Ga4Ta4Sc3Hf (I4mm) (-1.5% uniaxial strain along [100]) was studied in hybrid DFT (HSE06), where its average DOS within approximately ±0.4 eV of the Fermi level equals 0.471 states/eV per atom, its strain-induced change in total energy equals 3.913 meV/atom and its axial stress under uniaxial loading (tensile positive) equals -4.336 GPa.